Computed values

With r2SCAN, we obtain for cubic AlVO4 (F-43m, cubic) ((001)-plane biaxial strain: +2%) a volume per atom of 21.1 Å3/atom.